Calculated properties

* hexagonal cobalt metal (space group #194), sheared along [$\bar{1}$$\bar{1}$23] on (11$\bar{2}$2), cell otherwise free to relax: RPBE shear component of the Cauchy stress at an imposed shear strain of 17.5% 7.32 GPa
* cubic gallium(III) nitride (space group #216), sheared along [11$\bar{2}$] on (111), cell otherwise free to relax: RPBE shear component of the Cauchy stress at an imposed shear strain of 21% 10.2 GPa, shear component of the Cauchy stress at an imposed shear strain of 24.5% 11.2 GPa, shear component of the Cauchy stress at an imposed shear strain of 28% 12.1 GPa, shear component of the Cauchy stress at an imposed shear strain of 31.5% 13.0 GPa, shear component of the Cauchy stress at an imposed shear strain of 35% 13.9 GPa, shear component of the Cauchy stress at an imposed shear strain of 38.5% 14.8 GPa
* cubic strontium difluoride (space group #225), CaF2-type, under pure shear stress on (001) along [100]: r²SCAN shear component of the Cauchy stress at an imposed shear strain of 1.4% 0.46 GPa, shear component of the Cauchy stress at an imposed shear strain of 3.5% 1.14 GPa, shear component of the Cauchy stress at an imposed shear strain of 7% 2.30 GPa, shear component of the Cauchy stress at an imposed shear strain of 10.5% 3.46 GPa, shear component of the Cauchy stress at an imposed shear strain of 14% 4.60 GPa, shear component of the Cauchy stress at an imposed shear strain of 17.5% 5.73 GPa
* indium(III) phosphide (space group #216), ordered alloy formed by replacing 1 out of every 8 P atoms with Si, electrically neutral F$\bar{4}$3m cell of In$_{8}$P$_{7}$Si, shear loading along [11$\bar{2}$] on (111), fully relaxed apart from the imposed shear: RPBE shear component of the Cauchy stress at an imposed shear strain of 1.4% 0.22 GPa, shear component of the Cauchy stress at an imposed shear strain of 3.5% 0.58 GPa, shear component of the Cauchy stress at an imposed shear strain of 7% 1.16 GPa, shear component of the Cauchy stress at an imposed shear strain of 10.5% 1.72 GPa, shear component of the Cauchy stress at an imposed shear strain of 14% 2.24 GPa, shear component of the Cauchy stress at an imposed shear strain of 17.5% 2.69 GPa